DFT results

| crystal | symmetry | functional | remark | net spin moment [μB per atom] | experiment |
|---|---|---|---|---|---|
| B2 CoZr | No. 221 | rev-vdW-DF2 | in its own antiferromagnetic order | 0.00 | - |
| chromium chloride CrCl₂ | No. 58 | revPBE | it relaxed far from the starting structure; in its own antiferromagnetic order | 0.00 | - |
| kieserite-type FeSO₄·H₂O | - | DFT-PBEsol | in its own antiferromagnetic order | 0.00 | - |
| CrB | Cmcm | r2SCAN0 | in its own antiferromagnetic order | 0.00 | - |
| orthorhombic WTe₂ | - | revTPSS | - | 0.00 | - |
| Ni-Nb-Al compound Ni₂NbAl | No. 225 | DFT (LDA) | - | 0.00 | - |
| orthorhombic FeTmO₃ | - | revPBE | in its own antiferromagnetic order; 4f moments left out | 0.00 | - |
| L12 Rh₃Sc | - | r2SCANh | - | 0.00 | - |
| spinel Cr₂FeO₄ | - | optB88-vdW | - | 0.14 | saturation moment per atom 0.12 μB (spinel, 4.2 K, at 10 kOe) |
| delta-TiH₂ | No. 225 | HSEsol | - | 0.11 | - |
| monoclinic WO₂ | - | vdW-DF3-opt2 | - | 0.00 | - |
| CdCl2-type NiCl₂ | No. 166 | r2SCAN+D4 | in its own antiferromagnetic order | 0.00 | - |
| hcp Tb | - | revPBE+D3 | 4f moments left out | 0.00 | saturation moment per atom 9.34 μB (magnetization) |
| CeRu2Si2 | I4/mmm | r2SCAN+D3 | - | 0.19 | - |
| Ce-Rh-In compound CeRhIn₅ | No. 123 | r2SCANh | in its own antiferromagnetic order | 0.00 | - |
| V4O7 | P-1 | BEEF-vdW | - | 0.55 | - |